## MgZnO2, Pmc2₁ phase, with 6.25% of Mg replaced by Mo (1.3 × 10^21 cm^-3), ordered alloy, periodic array of neutral dopants, at the undoped r2SCAN lattice, site symmetry 1, no spin-orbit coupling
HSE06 on r2SCAN geometries results
remark: this method missed its lab check; another form is close in energy, and other methods may prefer it
theoretical shift in band-gap energy when the undoped host is given as many electrons, balanced by a uniform positive background charge: -0.164 eV
blue shift of the absorption edge of the undoped host at the same electron concentration in jellium: 0.994 eV
optical effective mass m*_opt of the dopant-free host with as many extra electrons and a uniform neutralizing background: 0.473 m_e
bare plasma frequency ω_p of the dopant-free host with equally many electrons in jellium: 1.96 eV

## monoclinic Hf0.5Zr0.5O2, space group P21/c, doped with erbium (6.25% of cation sites) and containing 1.56% compensating oxygen vacancies, in-plane lattice fixed to the polar phase's (001) plane at +2% biaxial strain, most stable orientation of this phase, one Hf15Zr15Er2O63 special quasirandom structure
HSE06 on r2SCAN+rVV10 geometries results
remark: not checked against measurements; 4f levels left out
highest occupied electronic level measured from that of the polar Pca2_1 film, with energies lined up at the anions: 0.10 eV
CBM relative to the polar Pca21 film's CBM, anion-aligned: 0.42 eV

## a single Ga adatom on monolayer WS2
r2SCAN+rVV10 results
nearest-neighbor S distance at the saddle point of the minimum-barrier hop: 2.69 Å
adatom z coordinate at the saddle point of the easiest hop, with the clean surface's topmost atom at z = 0: 2.18 Å
Bader charge at the saddle point of the lowest-barrier hop: 0.53 e
unsigned Hirshfeld spin moment of the adatom in the transition state for the easiest hop: 0.27 μB

## amorphous Ga-Zn oxide (Ga:Zn = 2:1), Ga atom (bonded to 4 O at 1.83 to 1.88 Å), defect-free, quenched sample 7
r2SCAN meta-GGA results
remark: such values missed their lab check; a learned potential made the glass
⁷¹Ga C_Q: 11.1 MHz
asymmetry η_Q of the quadrupole coupling tensor: 0.60

## corundum (Al2O3), Mg_Al-Cu_i complex, charge +1, spin 1/2, about C1 symmetry, nucleus: Cu with 6 O at 1.94 to 2.09 Å, 1 Mg at 2.20 Å and 1 Al at 2.26 Å, part of the defect and with the most spin
r2SCAN on HSE06 geometries results
remark: transition-metal guests' couplings missed their lab check; much of the isotropic part may be the PAW potential's error; the orbital term is left out, and may be large
isotropic ⁶³Cu HFCC: -257 MHz

## ordered Hf0.5Zr0.5O2 (Pc), N_O-Ti_Hf complex, chemically ordered alloy, most stable configuration at every charge state
DD-r2SCAN results
remark: not checked against measurements
relaxation volume at charge -1, Fermi level at the top of the valence band: -1.2 Å³
Ω_rel for q = -1 with E_F at the conduction-band minimum: -3.4 Å³
strain derivative of the defect formation energy, dE_f/dε, for biaxial tension in the (001) plane, q = -1, E_F at the VBM: 42 meV/%
strain coefficient of the formation energy for uniaxial stress along [100], tension positive, charge state q = -1, E_F = VBM: 24 meV/%

## binding of C2H4O3 to aqueous [Ge(OH)5]⁻, giving [Ge(C2H2O3)(OH)3]⁻ with release of 2 H2O, ligand, in any protonation state: glycolate
ωB97M-V/SMD//B3LYP-D4 with 12 explicit outer waters plus a DLPNO-CCSD(T) correction found without them results
remark: not checked against measurements, and ωB97M-V/SMD's mean absolute error on binding constants is 2.5 log units
log10(K_eq) at T = 25 °C: 11.1

## zinc-doped Hf0.5Zr0.5O2 in the polar Pca2_1 phase, Zn on 3.12% of cation sites with compensating V_O on 1.56% of O sites, biaxially strained (-2%) (111) film, single Zr16Hf15ZnO63 SQS, coherent polarization reversal by exchange of the polar and nonpolar spacer layers
HSE06 on r2SCAN+rVV10 geometries results
remark: not checked against measurements
ferroelectric switching barrier: 38.8 meV per formula unit